Computed values

| crystal | system | functional | remark | result |
|---|---|---|---|---|
| SiOCH model surface of methylated a-SiO2 (2.8 Si-CH3/nm², 1.4 OH/nm²) | reaction O-H* + MoOCl4 → O-MoCl4(OH)*, 1.45 nm² periodic slab model | rev-vdW-DF2//r²SCAN+rVV10 | not checked against measurements; one patch of a glass that a learned potential made; the slab may have a lower form | ΔE, separated reactants → adsorbed products 0.08 eV |
| the reaction acac* + N2H4* → Hacac* + NH2NH* on Mo(110) | Hacac: acetylacetone (enol), acac: acetylacetonate | optB88-vdW//rev-vdW-DF2 | not checked against measurements | ΔrE for separately adsorbed species 0.11 eV |
| reaction W(C6H6)2* + O* → W(cyclo[CCHCHCHCHCH])(C6H6)* + OH* on W(110) | - | optB88-vdW//rev-vdW-DF2 | this method puts whole depositions too far uphill | ΔrE for separately adsorbed species -3.27 eV |
| bare Ru(0001) surface | reaction [C5HF6O2]* + HfCl4 → Cl* + [C5HF6O2]HfCl3* at a full inhibitor layer of hexafluoroacetylacetone (enol) (bound by Hhfac → C5HO2F6* + ½ H2; 2.5 per nm²), 1.57 nm² periodic slab model | optB88-vdW//r²SCAN+rVV10 | not checked against measurements | ΔE, separated reactants → adsorbed products -0.36 eV |
| amorphous Si3N4 with 4.3 NH2 and 4.3 NH per 100 Å² of surface | reaction [C5H7O2]* + HfCl4 → Cl* + [C5H7O2]HfCl3 at a full inhibitor layer of acetylacetone (enol) (bound by Hacac + NH2* → C5H7O2* + NH3; 3.4 per nm²), less one molecule per cell,, 1.16 nm² periodic slab model | rev-vdW-DF2//r²SCAN+rVV10 | not checked against measurements; its edge-sharing tetrahedra may be unusually reactive; one patch of a glass that a learned potential made; the slab has a lower form | ΔE, separated reactants → adsorbed products -0.26 eV |
| H atom transfer from adsorbed CH2CNH to the Al-terminated RuAl(100) surface, leaving CH2CN* | - | r²SCAN+rVV10//rev-vdW-DF2 | not checked against measurements | ΔrE for separately adsorbed species 0.16 eV |
| elementary step SiBr2Cl* + * → SiBr2* + Cl* on tetragonal MoSi2(112) with Si termination | - | optB88-vdW//rev-vdW-DF2 | not checked against measurements | ΔrE for separately adsorbed species -0.31 eV |
| pristine (100) surface of TiN | reaction Mo(NtBu)2(NMe2)2 → Mo(NtBu)2(NMe2)* + NMe2* (Mo(NtBu)2(NMe2)2 = bis(tert-butylimido)bis(dimethylamido)molybdenum) at a full inhibitor layer of acetylacetone (enol) (bound by Hacac → C5H7O2* + ½ H2; 3.4 per nm²), less one molecule per cell,, 1.78 nm² periodic slab model | rev-vdW-DF2//r²SCAN+rVV10 | not checked against measurements; a product has no bond to the surface, and might desorb | ΔE, separated reactants → adsorbed products 0.29 eV |
| reaction Ti(CH3)2Cp2* + H* → Ti(CH3)Cp2* + CH4* on Si-terminated C54-TiSi2(111) | - | r²SCAN+rVV10//rev-vdW-DF2 | this method puts whole depositions too far uphill | ΔrE for separately adsorbed species -0.94 eV |
| CoSi(100), Co/Si-terminated: cyclo[CH(SiCl2)CHCHCHCH]* → cyclo[CH(SiCl)CHCHCHCH]* + Cl* | - | RPBE//rev-vdW-DF2 | not checked against measurements | ΔrE for separately adsorbed species 0.03 eV |
| scission of surface-bound P(CH3)3 into surface-bound P(CH3)2 and CH3 on Cu(111) | - | optB88-vdW//rev-vdW-DF2 | not checked against measurements | ΔrE for separately adsorbed species 0.95 eV |
| bare (111) surface of cubic bixbyite Y2O3 | etch step HBr(g) → Br (on 3 Y) + H (on 1 O) (HBr splitting its H-Br bond, starting over Y and O), lateral cell size: 1.94 nm² | RPBE//r²SCAN+rVV10 | not checked against measurements | E(product) − E(separated reactants) -2.78 eV |
| H atom transfer from adsorbed CNH to the Si-terminated TaSi2(10-12) surface, leaving CN* | - | r²SCAN+rVV10//rev-vdW-DF2 | not checked against measurements; the surface itself rearranges | ΔrE for separately adsorbed species 0.23 eV |
| amorphous MoO3 with 4.1 OH per nm² (a model of molybdenum's native oxide) | reaction [C4H9S]* + MoCl5 → Cl* + [C4H9S]MoCl4 at a full inhibitor layer of butanethiol (bound by BuSH + OH* → C4H9S* + H2O; 4.1 per nm²), less one molecule per cell,, 1.46 nm² cell | HSE06-D3(BJ)//r²SCAN+rVV10 | not checked against measurements; one patch of a glass that a learned potential made; other bonds change too | net reaction energy with reactants and products at infinite separation 0.60 eV |
| hydroxylated monoclinic ZrO2 (-111) surface with a bridging OH density of 4.5 nm⁻² | reaction O-H* + Ru(tmm)(CO)3 → O-Ru(CO)3(tmm·H)* (Ru(tmm)(CO)3 = tricarbonyl(trimethylenemethane)ruthenium) at a full inhibitor layer of trimethoxy(propyl)silane (bound by Si(nPr)(OMe)3 + H* → SiC5H13O2* + CH4O; 2.3 per nm²), less one molecule per cell,, 1.33 nm² periodic slab model | ωB97M-V//r²SCAN+rVV10 | not checked against measurements | ΔE, separated reactants → adsorbed products -0.32 eV |
| reaction Ir(cod)* + O* → Ir* + cyclo[CH(O)CH2CH2CHCHCH2CH2CH]* on Ir(111) | cod: 1,5-cyclooctadiene | rev-vdW-DF2 | this method puts whole depositions too far uphill | ΔrE for separately adsorbed species 1.62 eV |